Calculations on a (010)-oriented CaMnF6 surface in C2/m (8.6 Å thick film) with HSE06 hybrid DFT yield an average nearest-neighbour interatomic distance of 1.849 Å, a vertical distance between the film's topmost and bottommost nuclei of 8.243 Å and a shortest interatomic distance of 1.731 Å.
Calculations on a (100)-oriented Ti2Zn5Si surface in Pbam (13.7 Å thick film) with DFT (PBEsol) yield an average nearest-neighbour interatomic distance of 2.566 Å, a vertical distance between the film's topmost and bottommost nuclei of 13.17 Å and a shortest interatomic distance of 2.472 Å.